Calculated properties

According to r2SCAN+rVV10, perovskite SrHfO3 with 2 Nd for Sr and 1 Sr vacancy in 8 formula units (lowest arrangement found, stress-free, space group Pm, pseudocubic axes a ≤ b ≤ c) (remark: not checked against measurements; includes local shifts around the defects) has a mean polar off-centring of hafnium along the a axis of 0.023 Å, an average polar displacement of Hf along b of 0.000 Å, a mean polar off-centring of hafnium along the c axis of 0.026 Å and an ionic contribution to the polarization based on formal charges of 8.6 μC cm⁻².